DFT (LDA) predicts that WMoO6 (Pm) (remark: doubtful) has a m_e* of 0.70 mₑ.
DFT (r2SCAN) gives Ag2Ti3TeP6O24 (#146) (remark: doubtful) a m_e* of 4.85 mₑ.
rev-vdW-DF2 predicts that a 2D sheet of ordered GeS0.5Se0.5 (#11) (N = 3 layers) (remark: doubtful) has a m_e* of 2.11 mₑ.
DFT-PBEsol gives ordered Hf0.25Zr0.5Ti0.25SO (#5) (remark: doubtful) a m_e* of 0.54 mₑ.
DFT-PBEsol predicts that ordered Cs0.5Rb0.5NiCl3 (#187) (remark: doubtful) has a m_e* of 2.67 mₑ.
r2SCAN+D3(BJ) predicts that a sheet of MgCl2 (Pmma) (2 layers) has a m_e* of 0.38 mₑ.
DFT (LDA) predicts that a 2D sheet of ordered AlTe0.5S0.5 has a m_e* of 0.45 mₑ.
PBE+D3(BJ) predicts that a 2D sheet of ordered In0.5Ga0.5Te (#186) (N = 2 layers) has a m_e* of 0.28 mₑ.